Calculated properties

With DD-r2SCANH with spin-orbit coupling, we obtain for tetragonal MgBeTe2 (I-42d) a DD-r2SCANH minimum direct gap minus fundamental gap of 0.00 eV. With DD-r2SCANH with spin-orbit coupling, we obtain for rhombohedral InGeSe (R-3m) a DD-r2SCANH minimum direct gap minus fundamental gap of 0.00 eV. Calculations on orthorhombic silver metagermanate (Ag2GeO3) (P2_12_12_1) with DD-r2SCANH with spin-orbit coupling yield a DD-r2SCANH minimum direct gap minus fundamental gap of 0.03 eV. With DD-r2SCANH with spin-orbit coupling, we obtain for orthorhombic PbGa4O7 (Pmn2_1) a DD-r2SCANH minimum direct gap minus fundamental gap of 0.52 eV. With DD-r2SCANH with spin-orbit coupling, we obtain for ScGaO3 (Pm-3m) a DD-r2SCANH minimum direct gap minus fundamental gap of 0.81 eV. With DD-r2SCANH with spin-orbit coupling, we obtain for tetragonal ordered Cd0.8Zn0.2S (I-4) a DD-r2SCANH minimum direct gap minus fundamental gap of 0.00 eV. With DD-r2SCANH, we obtain for orthorhombic AlSiP3 (Pnma) a DD-r2SCANH minimum direct gap minus fundamental gap of 1.02 eV. With DD-r2SCANH with spin-orbit coupling, we obtain for orthorhombic PbIn2O5 (Cmcm) a DD-r2SCANH minimum direct gap minus fundamental gap of 0.17 eV. With DD-r2SCANH with spin-orbit coupling, we obtain for monoclinic RuAsP (P2/m) a DD-r2SCANH minimum direct gap minus fundamental gap of 0.68 eV. Calculations on monoclinic Na2ZnO2 (P2_1/c) with DD-r2SCANH with spin-orbit coupling yield a DD-r2SCANH minimum direct gap minus fundamental gap of 0.00 eV. With DD-r2SCANH with spin-orbit coupling, we obtain for alpha-GaPO4 (P3121) a DD-r2SCANH minimum direct gap minus fundamental gap of 0.12 eV. With DD-r2SCANH with spin-orbit coupling, we obtain for Ag2ZnSiSe4 (I-4) a DD-r2SCANH minimum direct gap minus fundamental gap of 0.00 eV.